r2SCAN run on purple gold [Fm-3m, No. 225], free-standing [100] NW (diameter 0.59 nm), 9 atoms per repeat, as Al6Au3 (remark: this method missed its lab check on elements' work functions; partly reconstructed from the ideal cut; magnetic here, unlike the bulk, perhaps spuriously) finished: work function = 4.12 eV
PBEsol on rescaled r2SCAN geometries run on rhenium [P63/mmc, No. 194], free-standing (10-11) slab, 0.63 nm thick,, 6 atomic layers, both faces Re-terminated and cut 0.35 Å above the next layer (remark: this method missed its lab check on elements' work functions) finished: work function = 5.07 eV
rev-vdW-DF2//r2SCAN+rVV10 run on Cl-covered Au(111) at a coverage of 3.4 Cl atoms/nm², starting from the clean surface, 0.87 nm² cell (remark: r2SCAN+rVV10 missed its lab check on level shifts) finished: work function = 5.88 eV, work function shift with respect to the unmodified surface = 0.43 eV
r2SCAN+rVV10 run on a rearranged form of bare C54-TiSi2(001), after adsorbing 0.6 Br per nm², 1.57 nm² cell (remark: a rebuilt layer, which a real surface needn't reach) finished: work function = 4.59 eV, work function shift with respect to the unmodified surface = 0.09 eV
PBEsol on rescaled r2SCAN geometries run on WSi2 [I4/mmm], free-standing 4.09 nm thick (110) film, 18 atomic layers (remark: this method missed its lab check on elements' work functions) finished: work function = 4.37 eV
r2SCAN+rVV10 run on O-covered Ag(111) at a coverage of 10.4 O atoms/nm², starting from the clean surface, 0.86 nm² cell (remark: a rebuilt layer, which a real surface needn't reach; this method missed its lab check on level shifts) finished: work function = 5.11 eV, work function shift with respect to the unmodified surface = 0.61 eV
rev-vdW-DF2//r2SCAN+rVV10 run on H-covered Ru(10-10) at a coverage of 4.4 H atoms/nm², starting from the clean surface, 0.92 nm² cell (remark: its electronic state is in doubt; r2SCAN+rVV10 missed its lab check on level shifts; r2SCAN+rVV10's magnetism here may be an artefact) finished: work function = 5.36 eV, work function shift with respect to the unmodified surface = 0.35 eV
RPBE on rescaled r2SCAN geometries run on osmium monosilicide [Pm-3m, No. 221], free-standing [110] NW (diameter 1.18 nm), 36 atoms per repeat, as Os18Si18 (remark: this method missed its lab check on elements' work functions) finished: work function = 4.70 eV
r2SCAN run on niobium phosphide [I41md, No. 109], free-standing [110] NW (diameter 1.58 nm), 58 atoms per repeat, as Nb29P29 (remark: this method missed its lab check on elements' work functions; partly reconstructed from the ideal cut; magnetic here, unlike the bulk, perhaps spuriously) finished: work function = 4.13 eV
RPBE on rescaled r2SCAN geometries run on Al3Ti [I4/mmm], free-standing 1.33 nm diameter [110] nanowire, D022 structure, 48 atoms per repeat, as Al36Ti12 (remark: this method missed its lab check on elements' work functions) finished: work function = 3.95 eV
r2SCAN run on CuAl2 [I4/mcm], free-standing 3.11 nm thick (110) film, 29 atomic layers, both faces Al-terminated and cut 1.35 Å above the next Al layer, with 4.9 H atoms/nm² adsorbed in an ordered layer on the top face (remark: this method missed its lab check on elements' work functions) finished: WF (avg. of top and bottom faces) = 4.37 eV
rev-vdW-DF2 run on acac/NiAl(100) (Al-terminated), 1.49 nm² cell, acac: acetylacetonate finished: work function at a coverage of 2.7 per nm² = 3.64 eV, average Bader charge per adsorbate at a coverage of 2.7 nm⁻² = -2.31 e, work function at a coverage of 3.3 per nm² = 3.25 eV, average Bader charge per adsorbate at a coverage of 3.3 nm⁻² = -2.08 e